r2SCAN meta-GGA run on tetragonal RhPd2Cu9 intermetallic (P4/mmm, no. 123) finished: lightness (L*) = 82, colour parameter a* = 1, colour coordinate b* = 4, C* value in CIELAB color space = 4
r2SCAN meta-GGA run on tetragonal zirconium niobium germanide Zr2NbGe2 (P4/mbm, no. 127) finished: lightness (L*) = 73, colour parameter a* = 3, colour coordinate b* = 1, C* value in CIELAB color space = 3
r2SCAN+rVV10 run on Y4Bi3Se (Cmmm) finished: lightness (L*) = 68, colour parameter a* = 1, colour coordinate b* = -1, C* value in CIELAB color space = 2
r2SCAN meta-GGA run on monoclinic Ba2Au6InGa intermetallic (C2/m, no. 12) finished: lightness (L*) = 82, colour parameter a* = 0.00, colour coordinate b* = 5, C* value in CIELAB color space = 5